Calculated properties

formula & system & theory & remark & result \\
\hline
O vacancy near the interface of orthorhombic Hf0.5Zr0.5O2(100) on amorphous SiO2 & 0.3 Å into the orthorhombic Hf0.5Zr0.5O2 from interface 2 & TASK & one site in one model; a metastable level in HSE06; the defect moves or rebonds away from this site; the same calculation in HSE06 missed its lab check & Et − EV (+2/+1, o-Hf0.5Zr0.5O2) 4.17 eV; Et − EV (+1/0, o-Hf0.5Zr0.5O2) 2.70 eV \\
H_i near the o-Hf0.5Zr0.5O2(100)/a-Al2O3 interface & 3.6 Å into the amorphous Al2O3 from interface 1, bonded to 1 O at charge +1, bonded to 2 Al at charge -1 & HSE & one site in one model; one charge is only metastable; includes a wider rearrangement of the stack; this method missed its lab check & Et − EV (+1/0, o-Hf0.5Zr0.5O2) 5.66 eV; (+1/0) charge transition level relative to the o-Hf0.5Zr0.5O2 CBM, measured downward -0.09 eV; defect level (+1/0) above EV of a-Al2O3 5.20 eV; EC − Et (+1/0, a-Al2O3) 0.24 eV \\